Q: What does DFT-r2SCAN give for a neutral Xe interstitial (Xe_i) in Pd5Al3 (P6_3/mcm, hexagonal) (supercell size: 32 atoms)?
A: The largest host-atom relaxation distance is 3.225 Å.

Q: What does DFT-r2SCAN give for a neutral Br interstitial in KAs4O6Br (P6/mmm) (36-atom cell)?
A: The largest host-atom relaxation distance is 1.274 Å.

Q: What does DFT-r2SCAN give for a neutral native N interstitial (N_i) in Ca2VN3 (Cmc2_1, orthorhombic) (supercell size: 36 atoms)?
A: The largest host-atom relaxation distance is 0.298 Å.

Task: estimate the DFT-r2SCAN result for a neutral native I interstitial (I_i) in BaFeO6I (P312, trigonal) (supercell size: 27 atoms) (remark: not the ground state).
Answer: largest host-atom relaxation distance 0.515 Å

Q: What does DFT-r2SCAN give for a neutral H interstitial (H_i) in Sc2Pd8Te (P4/mmm, tetragonal) (supercell size: 33 atoms)?
A: The largest host-atom relaxation distance is 0.091 Å.

Task: estimate the DFT-r2SCAN result for a neutral native Se interstitial (Se_i) in YTlSeTe (R3m, rhombohedral) (supercell size: 28 atoms).
Answer: largest host-atom relaxation distance 1.295 Å

Task: estimate the DFT-r2SCAN result for a neutral native Tl interstitial (Tl_i) in TlSbTeO6 (P312, trigonal) (supercell size: 27 atoms).
Answer: largest host-atom relaxation distance 0.345 Å

Task: estimate the DFT-r2SCAN result for a neutral native Mg interstitial (Mg_i) in Mg2ZnGa9 (P4/mmm, tetragonal) (supercell size: 24 atoms).
Answer: largest host-atom relaxation distance 4.076 Å

Task: estimate the DFT-r2SCAN result for a neutral Ga-on-In antisite (next to 1 N) in In3Ga3N4As2 (Cm) (36-atom cell).
Answer: largest host-atom relaxation distance 0.183 Å

Task: estimate the DFT-r2SCAN result for a neutral F interstitial (F_i) in SnZnGe2O6 (R3, rhombohedral) (supercell size: 40 atoms).
Answer: largest host-atom relaxation distance 0.477 Å

Task: estimate the DFT-r2SCAN result for a neutral Li interstitial (Li_i) in ordered BaZr0.5Ti0.5O3 (Fm-3m, cubic) (supercell size: 40 atoms).
Answer: largest host-atom relaxation distance 0.312 Å

Task: estimate the DFT-r2SCAN result for a neutral native N interstitial (N_i) in CaHf3N4 (P6_3/mmc, hexagonal) (supercell size: 48 atoms).
Answer: largest host-atom relaxation distance 0.773 Å

Q: What does DFT-r2SCAN give for a neutral native As interstitial (As_i) in CuGeAsTe (R3m, rhombohedral) (supercell size: 28 atoms)?
A: The largest host-atom relaxation distance is 1.209 Å.

Task: estimate the DFT-r2SCAN result for a neutral native Co interstitial (Co_i) in CaRuCoSi2 (I-4m2, tetragonal) (supercell size: 25 atoms).
Answer: largest host-atom relaxation distance 0.347 Å

Task: estimate the r2SCAN+D3(BJ) result for a neutral H interstitial (H_i) in SnPtSSe3 (P3m1, trigonal) (supercell size: 24 atoms).
Answer: largest host-atom relaxation distance 0.146 Å

Q: What does DFT-PBEsol give for a neutral C interstitial (C_i) in SrAg3Ga2 (P-1, triclinic) (supercell size: 24 atoms)?
A: The largest host-atom relaxation distance is 0.639 Å.

Task: estimate the DFT-r2SCAN result for a neutral native Rh interstitial (Rh_i) in BaRhAl6 (P4/mmm, tetragonal) (supercell size: 32 atoms).
Answer: largest host-atom relaxation distance 0.077 Å

Task: estimate the DFT-r2SCAN result for a neutral native As interstitial (As_i) in Fr3As (P6_3/mmc, hexagonal) (supercell size: 24 atoms).
Answer: largest host-atom relaxation distance 0.510 Å

Task: estimate the DFT-r2SCAN result for a neutral H interstitial (H_i) in Pd3AgCu2 (P4/mmm, tetragonal) (supercell size: 24 atoms).
Answer: largest host-atom relaxation distance 0.107 Å

Q: What does DFT-r2SCAN give for a neutral native Y interstitial (Y_i) in Y5Ni2As (Fmmm, orthorhombic) (supercell size: 32 atoms)?
A: The largest host-atom relaxation distance is 0.721 Å.

Q: What does r2SCAN+D3(BJ) give for a neutral H interstitial in In8Te2Se3S3 (Pm) (32-atom cell)?
A: The largest host-atom relaxation distance is 0.371 Å.

Task: estimate the DFT-r2SCAN result for a neutral H interstitial (H_i) in Zr4N3 (C2/m, monoclinic) (supercell size: 42 atoms).
Answer: largest host-atom relaxation distance 0.014 Å

Q: What does DFT-r2SCAN give for a neutral native Hf interstitial (Hf_i) in La2HfRh4Ge3 (P-4m2, tetragonal) (supercell size: 30 atoms)?
A: The largest host-atom relaxation distance is 1.324 Å.

Task: estimate the DFT-r2SCAN result for a neutral O interstitial in Ba3Zr2O6 (I4/mmm) (33-atom cell).
Answer: largest host-atom relaxation distance 0.425 Å